Simulation summary

compound	case	theory	remark	result
pair of neutral Re and Os atoms in vacuum	lowest state found, E(AB) − E(A) − E(B)	scalar-relativistic MP2	not checked against measurements; lacks spin-orbit coupling, which matters here; less sure, as one determinant describes the pair poorly; far from CCSD(T), as second order isn't enough	pair potential V(r) at r = 1.8 Å -2.689 eV
isolated Lu⁰–Lu⁰ atom pair	lowest state found, E(AB) − E(A) − E(B)	scalar-relativistic PBE0	not checked against measurements	pair potential V(r) at r = 0.4 Å 9603.4 eV; pair potential V(r) at r = 0.45 Å 6631.4 eV; pair potential V(r) at r = 0.5 Å 4705.6 eV; pair potential V(r) at r = 0.6 Å 2416.2 eV; pair potential V(r) at r = 0.7 Å 1298.0 eV; pair potential V(r) at r = 0.8 Å 731.2 eV